| formula | system | method | remark | harmonic frequency ω of the band's lowest-frequency mode [cm^-1] | highest harmonic normal-mode frequency within the band [cm^-1] |
|---|---|---|---|---|---|
| siloxane-terminated α-quartz SiO2(0001) | band of the antisymmetric Hf-N stretch of N bonded to two C and Hf (mixed with the rock of CH3 bonded to C; 2 modes per cell) at the reacting site after the step Hf(NEtMe)4 → Hf(NEtMe)3* + NEtMe*, 1.4 nm² supercell | r²SCAN+rVV10 | such values missed their lab check in r2SCAN+rVV10; the product may have lower forms | 564 | 575 |